First-principles data

We ran HSE on Na2Sc2Bi2O (space group I4/mmm, No. 139) and found that its calculated E_gap is 0.0 eV.
When Fr2RuBr6 (space group Fm-3m, No. 225) is calculated with HSE, the calculated E_gap is 1.4 eV.
When BaPtZn2Ga (space group Imm2, No. 44) is calculated with r²SCAN, the calculated E_gap is 0.0 eV.
When SnSb2Te4 (space group R-3m) is calculated with GW (G₀W₀@r2SCAN), the calculated E_gap is 0.5 eV.
When Ga2IrO6 (space group Pnnm, No. 58) is calculated with HSE, the calculated E_gap is 0.7 eV.
We ran HSE on Cu2BS3 (space group Cmc21, No. 36) and found that its calculated E_gap is 0.0 eV.
When Ba2Te2Se5 (space group Imma) is calculated with HSE, the calculated E_gap is 0.0 eV.
When Hf2Mn4Al3C3 (space group C2/c, No. 15) is calculated with r²SCAN, the calculated E_gap is 0.0 eV.